With PBEsol ΔSCF on r²SCAN+rVV10 geometries, we obtain for a surface Mo atom (bonded to 10 Mo, and to C of the adsorbate; level with the adsorbate-free surface's top heavy atom; one of 4 alike) beside intact adsorbed Ru(EtCp)2 on bare Mo(110) (coverage 0.89 per nm²) (remark: its lab check passed, but had no case like this; partly dissociated, with a bond stretched by over 18%) an EB(Mo 3d5/2) (EF = 0, calibrated to one experimental line) of 227.74 eV and a Mo 3d5/2 CLS relative to the substrate component of -0.16 eV.